Computed values

HfF4(100) facet, reaction Hf(OCH3)3* + F* + CH3OH(g) → Hf(OCH3)4* + HF(g) at a top Hf atom (originally bonded to 6 F), 1.52 nm² cell; RPBE//r²SCAN+rVV10 (remark: not checked against measurements; a state may be metastable); reaction energy of the ligand's uptake: 0.87 eV
amorphous HfF4, reaction Hf* + F* + Hhfac(g) → Hf(hfac)* + HF(g) at a top Hf atom (originally bonded to 6 F), 1.39 nm² cell; r²SCAN+rVV10 (remark: not checked against measurements; one site of one small amorphous model); reaction energy of the ligand's uptake: -0.64 eV